## p(2×2)-O/Ir(111) (0.25 ML, fcc hollow), reacted WCl6 (split into Cl5W (on Ir and O) and Cl (on Ir)), 0.98 nm⁻² coverage
r²SCAN on r²SCAN+rVV10 geometries results
remark: other products may be lower
work function with the adsorbate: 5.91 eV

## 0.25 ML O(hcp)/Ru(0001)-(2×2), reacted SiHCl3 (split into Cl2Si (on O and Ru), H (on Ru) and Cl (on Ru)), 0.99 nm⁻² coverage
r²SCAN on r²SCAN+rVV10 geometries results
remark: other products may be lower
work function with the adsorbate: 5.54 eV